Simulation summary

Within HSE06 hybrid DFT, AcAgO2 (R-3m) is found to have a HSE06 conduction-band complexity factor of 1, a HSE06 conduction-band effective mass in the light-mass direction of 0.55 m₀, a HSE06 electron effective mass along the heaviest direction of 0.69 m₀, an assured Fermi surface complexity factor for electrons from HSE06 of 1, an assured electron density-of-states effective mass (HSE06) of 0.62 m₀ and a minimum direct CB1–CB2 splitting near the CBM (HSE06, up to 5 eV) of 3.55 eV. Within r2SCAN+rVV10, AgPbBiO₂Te (P4/nmm, No. 129) is found to have a theoretical density of 9.26 g cm⁻³, a ΔE vs. competing phases of 16 meV per atom and an atomization energy per atom of 3.70 eV per atom.